DFT results

At the r2SCAN+U level, rhombohedral Ni₂GaSbO₆ in No. 146 (at a temperature of 300 K) shows a cubic anharmonicity of the forces at classical thermal amplitudes as a percentage of the harmonic term of 14, a 100 × τ_4ph⁻¹/τ_total⁻¹ for heat-carrying modes of 4 and a coherence contribution to lattice thermal conductivity in percent of 2. According to DFT (r2SCAN), orthorhombic LiVO₂(TeO₃) in No. 19 (at a temperature of 300 K) has a lattice thermal conductivity of 1.4 W/(m K), a lattice thermal conductivity κ_pure of isotopically pure material of 1.4 W/(m K), a lattice contribution to the thermal conductivity with 100 nm grains of 1.3 W/(m K), a lattice thermal diffusivity of 0.59 mm²/s, a constant-volume heat capacity of 2.41 MJ/(m³ K) and a heat-capacity-weighted anharmonic phonon linewidth as a percentage of frequency of 4.8.